Computed values

compound  space group  system  theory  remark  result
(100) Ga2Mo2Ti surface  P4/mbm  16.7 Å thick layer  LDA  doubtful: it includes the strain energy of another functional's geometry  surface energy 2.9 J/m²
Ba4SrSn3O12  Im-3m  neutral Sr-on-Ba antisite, 40-atom cell, from the pure elements  r²SCAN+SOC  doubtful: it includes the strain energy of another functional's geometry  defect formation energy 0.4 eV
SrScPt2In  I-4m2  neutral Sc vacancy, 25-atom cell  r2SCAN  -  mean outward shift of the defect site's first shell of neighbours 0.015 Å; largest shift of a host atom 0.239 Å
FeCo4Pt  -  (10-10) film, about 10 Å thick, with Ni for the outermost Co  r2SCAN  -  work function 4.4 eV
GeS3Se5Sn3  Pm  -  HSE06+D3(BJ)  -  theoretical widest gap near the Fermi level 1.085 eV; theoretical gap between filled and empty levels 1.085 eV
CN2Zn  I-42d  Cd-for-Zn substitution, site fraction 1/12  PBEsol  -  substitution energy 0.8 eV
CdHf2MgPt3  Pm  -  rev-vdW-DF2  doubtful: it includes the strain energy of another functional's geometry  energy of formation -0.8 eV per atom
(100) HfPt2ScSr surface  I-4m2  6.8 Å thick layer  r²SCAN+SOC  -  work function 3.5 eV
(100) GaIr2SiY surface  P4/nmm  6.1 Å thick layer  r²SCAN+SOC  -  surface energy 1.8 J/m²
(110) CuMg2Ni surface  Fm-3m  8.7 Å thick layer  EAM (force field)  -  surface energy 0.5 J/m²
LaH2Cl  -  neutral H vacancy (6-fold site) in a sheet, 72-atom cell  r2SCAN  -  ionization potential 4.9 eV
(010) GeSi2Sn surface  Fmm2  14.5 Å slab, dangling bonds saturated with H  HISS  -  theoretical smallest direct gap 1.372 eV